Calculated properties

1. a-SiO2 of ordinary density, built by bond switching, containing one interstitial Ga atom, +1 charge state, average over supercells: PBEsol on r2SCAN geometries (remark: not checked against measurements; the glass is a bond-switching model) diffusion barrier for 10 Å of travel starting at the global-minimum site 0.55 eV
2. TiO2 with a rutile-type crystal structure, single-domain (001) film, 25% of the misfit to RuO2 accommodated elastically, P42/mnm structure, referred to ideal rutile axes a ≤ b, 0 K, constant-strain conditions: DFT (LDA) (remark: the same calculation in r2SCAN+rVV10 missed its lab check; undoped rutile TiO2 comes out much too soft) out-of-plane dielectric constant between fields of ±1 MV/cm 241, induced polarization along the film normal at E = 1 MV/cm 21.26 μC cm⁻², volumetric energy storage density (ESD) at 1 MV/cm applied across the film thickness 9.83 J/cm³
3. a single Ni adatom on θ-TaN(0001), with a full layer of NH in the places of the next N, unreacted with the surface: RPBE (remark: the same calculation in r2SCAN+rVV10 missed its lab check; an idealized termination) adsorption energy relative to the isolated gas-phase atom (positive = exothermic) 1.73 eV
4. sublimation Al2(OtBu)2(Me)2Cl2(s) → Al2(OtBu)2(Me)2Cl2(g), hypothetical molecular crystal, P21/c, primitive cell containing 2 f.u., structure prototype: the Ga analog: r2SCAN-D4//rev-vdW-DF2 (remark: the same calculation in rev-vdW-DF2 missed its lab check on differences between like compounds) static sublimation energy without vibrational contributions 89.3 kJ/mol, ΔH_sub(298 K) estimated as ΔE_static − 2RT 84.4 kJ/mol, D4 contribution to ΔE_sub (static) 56.0 kJ/mol
5. V2H [C2/m], geometry optimized at the r²SCAN level, axis convention b < a < c: HSE06 + Boltzmann transport with a constant mean free path (remark: not checked against measurements; the lattice has imaginary phonons at 295 K in one or more functionals) orbital MR (B ⊥ I, Bλ = 100 T nm, three-axis average) 0.54 %, orbital MR (B ⊥ I, Bλ = 1000 T nm, three-axis average) 19 %, orbital Δρ_∥/ρ_0 averaged over three axes at Bℓ = 100 T·nm 0.28 %, orbital Δρ_∥/ρ_0 averaged over three axes at Bℓ = 1000 T·nm 10 %
6. *Al(CH3)3Br → *Al(CH3)3 + *Br on Al3Ti(110) (Al-terminated): harmonic transition-state theory on RPBE//rev-vdW-DF2 (remark: only an estimate, as no saddle converged) log10 of the forward rate coefficient in s⁻¹ at 200 °C 12.1, log10 of the forward rate coefficient in s⁻¹ at 300 °C 12.4, log10 of the forward rate coefficient in s⁻¹ at 400 °C 12.6, log10 of the reverse rate constant in s⁻¹ at 300 °C, per site at unit coverages 12.6
7. gaseous SI2, name: sulfur diiodide: CCSD(T)//ωB97X-D3(BJ) (remark: not checked against measurements) ionization energy without geometry relaxation 8.69 eV, vertical electron affinity EA_v 1.28 eV, AEA 2.16 eV, negative-ion vertical detachment energy 2.77 eV
8. (0001) face of beta-Si3N4 bearing 6.0 NH2 and 6.0 NH species per square nanometre, N atom (in Cl2H2NSi; bonded to 2 H and Si; donating an H bond to N) of the adsorbed product of the step N-SiCl3* + NH3 → N-SiCl2(NH2)* + HCl (earlier: SiCl4 binds at N-H and loses Cl as HCl), θ = 0.67 nm⁻²: r2SCAN ΔSCF on r2SCAN+rVV10 geometries (remark: its lab check passed, but had no case like this; the product may have lower forms) N 1s core-electron binding energy (CEBE) from the adsorbate-free substrate's vacuum level on a scale anchored to one measured line 402.63 eV, ΔE_B(N 1s) relative to the substrate line 2.21 eV, N 1s core-level shift excluding final-state screening, relative to the same line of the substrate 1.08 eV, final-state contribution to the N 1s core-level shift relative to the substrate peak 1.13 eV